A Cl atom occupying an O lattice site neighboring a La atom occupying a Zr lattice site in monoclinic zirconium(IV) oxide (charge -1, spin 1/2, on the O site with 3 Zr at a mean 2.09 Å, about C1 symmetry, nucleus: Cl with 2 Zr at 2.46 to 2.49 Å, 2 O at 2.60 to 2.67 Å and 1 La at 2.78 Å, part of the defect, 2.49 Å from the atom with the most spin) was studied in PBEsol on HSE06 geometries (remark: the isotropic part lacks core polarization; in a test radical the isotropic part was over 25% off the all-electron value), where its isotropic part of the ³⁵Cl hyperfine interaction equals -1.76 MHz and its A_aniso(³⁵Cl) (A∥ = A_iso + 2A_aniso) equals -0.34 MHz.